First-principles data

Q: What does DD-r2SCAN give for a substitutional titanium impurity at the hafnium site in baddeleyite-type HfO₂ (net spin moment: 1 μB for charge +1, 0 μB for charge 0) (remark: the carrier changes its orbital on the way; the host also self-traps holes; from an extrapolated curve; such barriers missed their lab check, and real ones can be far lower)?
A: The classical hole-capture energy barrier from the crossing of the configuration-coordinate curves, initial charge 0 is 0.05 eV and the Marcus barrier height for hole trapping at the defect with charge 0 is 0.05 eV.